Relaxed structures from a DFT study of interstitial Na at the threading edge (a-type) dislocation in AlN (P63mc)

They can include metastable forms and reference structures, such as a clean host or a free molecule. Learned potentials proposed many of the starting structures, and made any amorphous part.

The defect in the dipole's cell (Al340N340Na, charge +1), relaxed in r2SCAN:
681
Lattice="26.4386 0 -0.0002 1.6211 26.9622 -0.0001 0 0 9.9566" pbc="T T T"
Al 22.199 16.174 0.014
Al 19.298 16.413 0.008
Al 18.013 19.333 0.026
Al 22.166 24.437 -0.001
Al 18.716 24.712 0.006
Al 20.902 18.912 0.069
Al 19.832 22.083 0.051
N 8.979 9.062 1.818
N 23.597 18.936 1.822
N 24.389 21.886 1.847
N 19.842 22.033 1.83
N 22.181 0.144 1.904
N 18.906 0.187 1.904
N 25.502 0.276 1.897
N 2.386 0.45 1.894
N 15.564 0.394 1.899
N 5.696 0.616 1.896
N 12.255 0.58 1.899
N 8.975 0.68 1.899
N 20.563 2.817 1.896
N 23.797 2.829 1.896
N 0.64 2.947 1.895
N 17.315 2.899 1.899
N 3.957 3.12 1.896
N 14.004 3.088 1.898
N 7.312 3.321 1.899
N 10.656 3.306 1.9
N 19.003 5.513 1.893
N 22.181 5.477 1.891
N 25.368 5.522 1.892
N 15.796 5.633 1.898
N 2.16 5.654 1.896
N 5.458 5.875 1.904
N 12.51 5.857 1.904
N 8.982 6.252 1.931
N 20.654 8.183 1.885
N 23.718 8.181 1.883
N 17.611 8.277 1.885
N 26.771 8.276 1.882
N 3.333 8.467 1.877
N 14.622 8.46 1.88
N 11.749 8.745 1.855
N 6.205 8.759 1.853
N 19.206 10.947 1.88
N 22.188 10.877 1.878
N 25.174 10.935 1.875
N 1.682 11.119 1.875
N 16.266 11.129 1.88
N 4.585 11.374 1.869
N 13.367 11.371 1.872
N 7.481 11.621 1.854
N 10.475 11.618 1.855
N 20.712 13.601 1.876
N 23.669 13.585 1.87
N 17.794 13.797 1.881
N 26.593 13.769 1.872
N 3.056 14.024 1.873
N 14.891 14.033 1.88
N 5.984 14.235 1.867
N 11.968 14.237 1.871
N 8.977 14.307 1.866
N 22.198 16.217 1.873
N 19.298 16.437 1.888
N 25.095 16.388 1.863
N 1.536 16.682 1.875
N 16.406 16.706 1.888
N 4.477 16.879 1.873
N 13.468 16.889 1.879
N 7.469 16.981 1.873
N 10.48 16.984 1.875
N 20.855 19.017 1.85
N 26.388 19.332 1.876
N 17.994 19.369 1.906
N 2.904 19.52 1.874
N 15.037 19.54 1.886
N 5.921 19.636 1.877
N 12.022 19.649 1.882
N 8.973 19.681 1.879
N 16.791 22.147 1.894
N 27.538 22.099 1.871
N 4.241 22.237 1.883
N 7.394 22.325 1.885
N 10.54 22.34 1.887
N 13.676 22.277 1.891
N 22.153 24.379 1.925
N 25.571 24.567 1.902
N 18.713 24.688 1.912
N 2.461 24.758 1.892
N 15.429 24.845 1.899
N 5.731 24.906 1.891
N 8.967 24.986 1.893
N 12.188 24.964 1.895
Al 18.293 21.168 2.428
Al 18.929 2.007 2.475
Al 22.179 1.964 2.475
Al 25.463 2.073 2.475
Al 2.334 2.239 2.475
Al 15.619 2.19 2.476
Al 5.664 2.417 2.475
Al 12.294 2.386 2.476
Al 8.98 2.493 2.475
Al 20.584 4.619 2.477
Al 23.782 4.631 2.477
Al 0.573 4.738 2.478
Al 17.375 4.702 2.478
Al 3.849 4.905 2.48
Al 14.11 4.878 2.48
Al 7.212 5.111 2.498
Al 10.76 5.097 2.5
Al 19.101 7.31 2.482
Al 22.186 7.272 2.48
Al 25.275 7.317 2.48
Al 1.906 7.442 2.482
Al 16.046 7.427 2.483
Al 4.902 7.635 2.483
Al 13.053 7.622 2.484
Al 7.72 7.941 2.491
Al 10.229 7.928 2.489
Al 20.678 9.97 2.482
Al 23.698 9.968 2.48
Al 17.681 10.07 2.482
Al 26.703 10.066 2.479
Al 3.219 10.26 2.477
Al 14.733 10.257 2.479
Al 6.116 10.529 2.472
Al 11.836 10.52 2.473
Al 8.977 10.758 2.47
Al 19.202 12.725 2.482
Al 22.189 12.65 2.481
Al 25.18 12.711 2.478
Al 1.679 12.908 2.475
Al 16.271 12.921 2.48
Al 4.584 13.158 2.473
Al 13.365 13.157 2.477
Al 7.497 13.367 2.475
Al 10.455 13.366 2.477
Al 23.691 15.34 2.479
Al 20.695 15.359 2.486
Al 26.616 15.545 2.475
Al 17.775 15.58 2.482
Al 3.068 15.813 2.474
Al 14.878 15.824 2.481
Al 5.999 16.005 2.475
Al 11.948 16.008 2.479
Al 8.974 16.073 2.476
Al 22.177 17.958 2.469
Al 25.099 18.136 2.475
Al 19.351 18.225 2.465
Al 1.496 18.473 2.474
Al 16.456 18.498 2.491
Al 4.447 18.66 2.474
Al 13.495 18.671 2.48
Al 7.458 18.759 2.475
Al 10.486 18.762 2.477
Al 23.417 20.554 2.545
Al 26.099 21.11 2.465
Al 2.721 21.298 2.468
Al 15.189 21.323 2.475
Al 5.843 21.418 2.47
Al 12.085 21.433 2.475
Al 8.968 21.465 2.473
Al 20.32 23.706 2.452
Al 23.957 23.651 2.472
Al 17.016 23.934 2.469
Al 27.305 23.871 2.467
Al 4.137 24.02 2.469
Al 7.366 24.113 2.471
Al 10.568 24.131 2.473
Al 13.772 24.067 2.474
Al 22.159 26.246 2.474
Al 25.499 26.366 2.474
Al 2.389 26.543 2.473
Al 18.805 26.474 2.472
Al 15.489 26.643 2.474
Al 5.695 26.698 2.472
Al 8.966 26.784 2.473
Al 12.214 26.765 2.474
Na 20.894 20.768 3.239
N 7.689 7.847 4.341
N 10.262 7.838 4.341
N 8.977 10.728 4.327
N 7.505 13.348 4.349
N 22.19 17.9 4.34
N 25.044 18.161 4.348
N 22.996 20.661 4.296
N 18.926 2.024 4.388
N 22.179 1.98 4.387
N 25.462 2.096 4.384
N 15.62 2.212 4.387
N 2.333 2.266 4.384
N 5.667 2.442 4.389
N 12.294 2.407 4.391
N 8.981 2.513 4.39
N 20.585 4.63 4.381
N 23.781 4.644 4.38
N 17.379 4.715 4.383
N 0.569 4.756 4.38
N 3.843 4.926 4.385
N 14.116 4.896 4.386
N 7.226 5.141 4.393
N 10.747 5.127 4.393
N 19.106 7.308 4.373
N 22.185 7.274 4.373
N 25.27 7.318 4.371
N 1.891 7.436 4.368
N 16.06 7.418 4.371
N 4.87 7.611 4.361
N 13.086 7.596 4.363
N 20.676 9.964 4.37
N 23.699 9.963 4.368
N 17.675 10.056 4.37
N 26.708 10.055 4.366
N 3.224 10.243 4.364
N 14.728 10.237 4.367
N 6.12 10.5 4.351
N 11.833 10.491 4.354
N 22.187 12.642 4.366
N 19.19 12.71 4.369
N 25.191 12.698 4.362
N 1.692 12.893 4.363
N 16.256 12.901 4.37
N 4.598 13.137 4.359
N 13.352 13.136 4.364
N 10.447 13.346 4.351
N 20.681 15.34 4.367
N 23.702 15.323 4.355
N 26.618 15.541 4.36
N 17.757 15.56 4.37
N 3.077 15.795 4.363
N 14.869 15.807 4.371
N 6.007 15.991 4.359
N 11.941 15.993 4.363
N 8.975 16.062 4.359
N 19.336 18.201 4.365
N 1.475 18.458 4.362
N 16.473 18.488 4.383
N 4.44 18.652 4.366
N 13.502 18.661 4.373
N 7.457 18.754 4.367
N 10.489 18.757 4.369
N 18.392 21.137 4.379
N 25.98 21.1 4.38
N 2.684 21.299 4.378
N 15.223 21.319 4.384
N 5.832 21.423 4.376
N 12.098 21.435 4.379
N 8.97 21.469 4.376
N 20.355 23.709 4.392
N 23.926 23.656 4.397
N 17.038 23.931 4.395
N 27.284 23.878 4.384
N 4.128 24.035 4.381
N 7.365 24.128 4.381
N 10.573 24.142 4.382
N 13.784 24.076 4.386
N 22.153 26.26 4.397
N 25.493 26.386 4.389
N 18.811 26.497 4.386
N 2.385 26.566 4.384
N 5.696 26.721 4.385
N 15.494 26.658 4.39
N 8.969 26.803 4.385
N 12.216 26.782 4.387
Al 5.444 5.884 4.939
Al 12.52 5.866 4.94
Al 8.976 6.309 4.859
Al 8.978 9.002 4.94
Al 18.906 0.226 4.966
Al 22.187 0.177 4.963
Al 25.505 0.307 4.964
Al 15.558 0.428 4.968
Al 2.388 0.479 4.963
Al 5.697 0.639 4.962
Al 12.251 0.604 4.964
Al 8.974 0.7 4.961
Al 20.565 2.84 4.964
Al 17.313 2.927 4.962
Al 23.802 2.854 4.962
Al 0.641 2.975 4.961
Al 3.956 3.147 4.96
Al 14.003 3.115 4.961
Al 7.312 3.347 4.954
Al 10.653 3.333 4.954
Al 19.007 5.525 4.962
Al 22.182 5.489 4.963
Al 25.366 5.536 4.961
Al 15.804 5.645 4.957
Al 2.15 5.668 4.956
Al 20.655 8.18 4.967
Al 23.718 8.18 4.966
Al 17.613 8.268 4.967
Al 26.77 8.271 4.965
Al 14.627 8.443 4.966
Al 3.327 8.453 4.964
Al 6.21 8.722 4.955
Al 11.744 8.709 4.955
Al 19.198 10.929 4.972
Al 22.188 10.865 4.971
Al 25.183 10.921 4.968
Al 1.694 11.102 4.965
Al 16.253 11.106 4.969
Al 4.599 11.35 4.961
Al 13.352 11.345 4.964
Al 7.493 11.59 4.959
Al 10.462 11.587 4.96
Al 20.703 13.574 4.978
Al 23.68 13.563 4.973
Al 17.775 13.766 4.974
Al 26.607 13.754 4.966
Al 3.076 14 4.963
Al 14.87 14.007 4.969
Al 5.999 14.213 4.963
Al 11.95 14.213 4.966
Al 8.976 14.289 4.962
Al 22.207 16.166 4.973
Al 19.274 16.382 4.98
Al 25.096 16.387 4.969
Al 1.55 16.658 4.964
Al 16.388 16.68 4.977
Al 4.488 16.86 4.965
Al 13.454 16.868 4.972
Al 7.472 16.968 4.965
Al 10.474 16.971 4.967
Al 23.521 18.993 4.969
Al 18.015 19.338 4.995
Al 26.363 19.306 4.964
Al 2.891 19.505 4.967
Al 15.041 19.522 4.98
Al 5.917 19.63 4.966
Al 12.021 19.64 4.971
Al 8.971 19.677 4.967
Al 24.253 21.862 4.975
Al 16.812 22.14 4.978
Al 27.488 22.093 4.97
Al 4.227 22.244 4.966
Al 7.391 22.333 4.966
Al 10.541 22.346 4.967
Al 13.684 22.28 4.972
Al 22.165 24.432 4.969
Al 25.568 24.591 4.965
Al 18.703 24.738 4.97
Al 2.457 24.78 4.965
Al 5.73 24.926 4.964
Al 15.426 24.864 4.972
Al 8.967 25.002 4.964
Al 12.187 24.98 4.966
Al 20.844 18.696 5.196
Al 19.7 22.187 5.213
N 11.749 8.745 6.833
N 6.205 8.759 6.832
N 8.979 9.062 6.796
N 4.584 11.374 6.847
N 7.481 11.621 6.833
N 10.475 11.618 6.834
N 23.668 13.588 6.848
N 5.983 14.235 6.846
N 11.968 14.237 6.849
N 8.977 14.307 6.845
N 22.197 16.217 6.834
N 25.083 16.406 6.846
N 23.561 18.987 6.826
N 26.375 19.327 6.845
N 22.18 0.144 6.88
N 18.906 0.187 6.883
N 25.497 0.27 6.876
N 2.383 0.446 6.873
N 15.569 0.386 6.878
N 5.695 0.614 6.874
N 12.258 0.576 6.878
N 8.976 0.678 6.877
N 20.563 2.817 6.875
N 23.797 2.829 6.874
N 0.638 2.945 6.873
N 17.315 2.899 6.876
N 3.956 3.119 6.874
N 14.006 3.085 6.876
N 7.312 3.32 6.878
N 10.657 3.305 6.878
N 19.003 5.513 6.872
N 22.181 5.477 6.87
N 25.368 5.522 6.87
N 15.796 5.633 6.876
N 2.159 5.654 6.874
N 5.458 5.874 6.882
N 12.51 5.857 6.883
N 8.982 6.252 6.91
N 20.654 8.183 6.863
N 23.718 8.182 6.862
N 17.611 8.278 6.863
N 26.771 8.276 6.86
N 3.332 8.467 6.856
N 14.623 8.461 6.859
N 19.207 10.949 6.858
N 22.188 10.879 6.856
N 25.174 10.936 6.854
N 1.681 11.121 6.854
N 16.268 11.133 6.859
N 13.367 11.371 6.85
N 20.713 13.605 6.854
N 17.8 13.807 6.861
N 26.589 13.776 6.851
N 3.056 14.025 6.852
N 14.892 14.034 6.858
N 19.315 16.47 6.862
N 1.534 16.683 6.853
N 16.411 16.706 6.865
N 4.475 16.879 6.851
N 13.471 16.889 6.858
N 7.468 16.981 6.851
N 10.481 16.984 6.853
N 20.902 19.085 6.922
N 18.014 19.361 6.871
N 2.894 19.517 6.852
N 15.047 19.539 6.866
N 5.917 19.635 6.855
N 12.026 19.648 6.861
N 8.973 19.681 6.858
N 24.208 21.834 6.882
N 19.952 21.981 6.947
N 16.847 22.122 6.875
N 27.473 22.077 6.868
N 4.223 22.232 6.864
N 7.39 22.324 6.864
N 10.543 22.339 6.866
N 13.691 22.272 6.87
N 22.151 24.393 6.895
N 25.552 24.547 6.88
N 2.45 24.747 6.871
N 18.735 24.665 6.876
N 15.439 24.834 6.879
N 5.727 24.902 6.87
N 8.967 24.984 6.871
N 12.191 24.961 6.874
Al 8.977 10.758 7.449
Al 25.067 18.172 7.449
Al 25.974 21.08 7.441
Al 2.688 21.292 7.444
Al 5.834 21.417 7.448
Al 17.033 23.918 7.449
Al 27.287 23.857 7.448
Al 4.13 24.016 7.448
Al 7.364 24.112 7.45
Al 18.927 2.006 7.455
Al 22.18 1.963 7.454
Al 25.462 2.069 7.454
Al 2.332 2.236 7.454
Al 15.621 2.185 7.455
Al 5.663 2.416 7.453
Al 12.296 2.383 7.454
Al 8.98 2.492 7.454
Al 20.584 4.619 7.456
Al 23.783 4.63 7.455
Al 0.573 4.737 7.456
Al 17.375 4.702 7.456
Al 3.849 4.904 7.458
Al 14.111 4.877 7.459
Al 7.212 5.111 7.476
Al 10.761 5.096 7.478
Al 19.101 7.31 7.46
Al 22.186 7.272 7.458
Al 25.275 7.317 7.458
Al 1.906 7.442 7.46
Al 16.046 7.427 7.462
Al 4.902 7.635 7.461
Al 13.054 7.622 7.463
Al 7.72 7.941 7.469
Al 10.229 7.928 7.467
Al 20.678 9.971 7.46
Al 23.698 9.969 7.458
Al 17.681 10.071 7.461
Al 26.703 10.067 7.457
Al 3.218 10.261 7.455
Al 14.735 10.259 7.458
Al 6.115 10.529 7.45
Al 11.837 10.52 7.452
Al 19.204 12.728 7.462
Al 22.188 12.652 7.46
Al 25.179 12.713 7.456
Al 1.677 12.911 7.453
Al 16.275 12.927 7.459
Al 4.583 13.158 7.452
Al 13.367 13.158 7.455
Al 7.497 13.368 7.454
Al 10.455 13.366 7.455
Al 23.689 15.342 7.459
Al 20.697 15.364 7.466
Al 17.789 15.596 7.464
Al 26.607 15.556 7.452
Al 3.065 15.814 7.452
Al 14.883 15.824 7.46
Al 5.998 16.006 7.454
Al 11.95 16.008 7.457
Al 8.975 16.074 7.455
Al 22.205 17.933 7.482
Al 19.369 18.264 7.499
Al 1.48 18.475 7.451
Al 16.47 18.499 7.465
Al 4.44 18.661 7.452
Al 13.501 18.672 7.459
Al 7.456 18.76 7.453
Al 10.488 18.763 7.455
Al 22.93 20.58 7.504
Al 18.372 21.123 7.473
Al 15.216 21.321 7.453
Al 12.093 21.432 7.453
Al 8.968 21.464 7.451
Al 23.92 23.638 7.453
Al 20.368 23.702 7.476
Al 10.569 24.129 7.452
Al 13.777 24.063 7.453
Al 22.159 26.252 7.453
Al 25.492 26.355 7.451
Al 2.385 26.535 7.451
Al 18.811 26.457 7.453
Al 15.493 26.636 7.453
Al 5.693 26.695 7.45
Al 8.966 26.783 7.451
Al 12.215 26.763 7.452
N 25.27 7.318 9.35
N 1.891 7.436 9.346
N 16.061 7.418 9.349
N 4.87 7.611 9.339
N 13.086 7.596 9.341
N 7.69 7.847 9.32
N 10.262 7.838 9.319
N 20.676 9.964 9.348
N 23.699 9.963 9.346
N 17.676 10.057 9.348
N 26.708 10.055 9.344
N 3.224 10.242 9.341
N 14.73 10.238 9.345
N 6.12 10.5 9.33
N 11.833 10.491 9.332
N 8.977 10.728 9.305
N 22.187 12.642 9.344
N 19.191 12.711 9.347
N 25.19 12.698 9.34
N 1.692 12.893 9.341
N 16.26 12.906 9.348
N 4.598 13.137 9.338
N 13.354 13.137 9.342
N 7.505 13.348 9.328
N 10.448 13.346 9.329
N 20.685 15.342 9.345
N 23.695 15.324 9.335
N 26.618 15.54 9.337
N 3.076 15.795 9.341
N 14.874 15.807 9.35
N 6.007 15.991 9.338
N 11.943 15.994 9.342
N 8.975 16.062 9.337
N 22.203 17.882 9.325
N 25.053 18.16 9.321
N 1.474 18.46 9.343
N 4.44 18.652 9.344
N 7.457 18.754 9.345
N 10.489 18.757 9.347
N 18.925 2.022 9.367
N 22.18 1.98 9.365
N 25.462 2.095 9.362
N 15.621 2.208 9.365
N 2.333 2.265 9.362
N 5.667 2.442 9.367
N 12.294 2.406 9.369
N 8.981 2.513 9.368
N 20.585 4.629 9.36
N 23.782 4.644 9.359
N 17.379 4.714 9.361
N 0.569 4.756 9.359
N 3.843 4.926 9.363
N 14.117 4.895 9.364
N 7.226 5.141 9.371
N 10.747 5.127 9.371
N 19.106 7.308 9.352
N 22.185 7.274 9.351
N 17.775 15.574 9.35
N 19.352 18.22 9.364
N 16.474 18.485 9.359
N 13.503 18.662 9.351
N 22.854 20.647 9.352
N 18.355 21.117 9.375
N 25.953 21.089 9.35
N 2.679 21.297 9.351
N 15.224 21.322 9.36
N 5.831 21.423 9.352
N 12.098 21.435 9.356
N 8.969 21.469 9.353
N 20.37 23.746 9.384
N 23.914 23.657 9.378
N 17.042 23.932 9.372
N 27.278 23.878 9.362
N 4.126 24.035 9.359
N 7.365 24.128 9.359
N 10.572 24.142 9.36
N 13.784 24.076 9.365
N 22.157 26.265 9.378
N 25.491 26.383 9.366
N 18.811 26.482 9.367
N 2.384 26.565 9.362
N 5.695 26.721 9.362
N 15.494 26.658 9.367
N 8.968 26.803 9.363
N 12.216 26.782 9.365
Al 8.976 6.309 9.837
Al 18.904 0.221 9.943
Al 22.188 0.178 9.941
Al 25.504 0.306 9.94
Al 15.562 0.421 9.944
Al 2.387 0.479 9.941
Al 5.697 0.639 9.939
Al 12.252 0.604 9.941
Al 8.974 0.7 9.939
Al 20.564 2.839 9.942
Al 17.313 2.926 9.941
Al 23.802 2.854 9.94
Al 0.641 2.974 9.939
Al 3.956 3.147 9.937
Al 14.004 3.114 9.939
Al 7.312 3.347 9.932
Al 10.654 3.333 9.932
Al 19.007 5.524 9.941
Al 22.182 5.489 9.941
Al 25.366 5.536 9.939
Al 15.804 5.644 9.936
Al 2.15 5.668 9.934
Al 5.444 5.884 9.917
Al 12.521 5.866 9.918
Al 20.655 8.18 9.945
Al 23.718 8.18 9.944
Al 17.613 8.269 9.946
Al 26.77 8.271 9.943
Al 14.627 8.444 9.944
Al 3.327 8.453 9.942
Al 6.21 8.722 9.933
Al 11.744 8.709 9.933
Al 8.978 9.002 9.918
Al 19.198 10.93 9.95
Al 22.188 10.865 9.949
Al 25.183 10.921 9.946
Al 1.694 11.101 9.943
Al 16.255 11.109 9.946
Al 4.599 11.35 9.939
Al 13.352 11.345 9.942
Al 7.493 11.59 9.937
Al 10.462 11.587 9.938
Al 17.78 13.776 9.95
Al 26.607 13.753 9.943
Al 3.075 14 9.941
Al 14.872 14.007 9.947
Al 5.999 14.213 9.941
Al 11.951 14.213 9.944
Al 8.976 14.289 9.94
Al 25.094 16.385 9.94
Al 1.548 16.659 9.941
Al 4.487 16.861 9.942
Al 13.457 16.868 9.949
Al 7.472 16.968 9.943
Al 10.475 16.971 9.944
Al 23.529 18.987 9.919
Al 26.362 19.308 9.94
Al 2.891 19.505 9.943
Al 5.917 19.63 9.944
Al 12.022 19.641 9.948
Al 8.971 19.677 9.945
Al 24.225 21.843 9.897
Al 27.478 22.089 9.926
Al 4.225 22.243 9.94
Al 7.39 22.333 9.943
Al 10.541 22.346 9.944
Al 13.684 22.28 9.948
Al 25.564 24.588 9.943
Al 2.455 24.778 9.942
Al 5.73 24.925 9.942
Al 15.429 24.863 9.947
Al 8.966 25.002 9.942
Al 12.187 24.98 9.944
Al 20.704 13.577 9.955
Al 23.679 13.565 9.951
Al 16.394 16.68 9.955
Al 15.043 19.524 9.955
Al 16.819 22.143 9.953
